Simulation summary

tetragonal Fe2PtNi2 (P4mm), point defect Al_Ni (site 1 of 4), Al doping level: 12.5% by PBEsol → density of electronic states g(E) within roughly 0.4 eV on either side of the Fermi level 1.008 states/eV per atom, spin polarisation near the Fermi level -36.82 %, net μ_spin per cell 25.45 μ_B, maximum spin magnetic moment on a single atom 2.668 μ_B
tetragonal FeCoGa (I4mm), neutral point defect Va_Fe, 27-atom supercell by HSE06 → density of electronic states g(E) within roughly 0.4 eV on either side of the Fermi level 0.266 states/eV per atom, spin polarisation near the Fermi level -30.83 %, net μ_spin per cell 38.69 μ_B, maximum spin magnetic moment on a single atom 3.104 μ_B
monoclinic Hf2Ti2GeSi7 (C2) by HSE06 → density of electronic states g(E) within roughly 0.4 eV on either side of the Fermi level 0.278 states/eV per atom
D024 TiPt3 (P63/mmc), Cd substituting for Pt (site 2 of 2), 8.33% Cd by r2SCAN+SOC → density of electronic states g(E) within roughly 0.4 eV on either side of the Fermi level 0.610 states/eV per atom